Calculated properties

With r²SCAN on r²SCAN+rVV10 geometries, we obtain for a C atom (in a molecule with no bond to the surface; bonded to H and 2 C; one of 5 alike) of intact adsorbed PhSH on amorphous SiO2 with 4.1 OH per nm² (coverage 0.69 per nm²) (remark: one small patch, and a learned potential made the glass; the surface is metastable, as it has a lower form) a Bader charge of C (ground state) of 0.10 e, a Bader charge of C (with the core hole, counting its charge) of -1.23 e, an adsorbate's gain of Bader electrons with the core hole (which overstates the charge transfer) of 0.07 and a range of the initial-state C 1s shifts over the like atoms (highest less lowest) of 0.26 eV.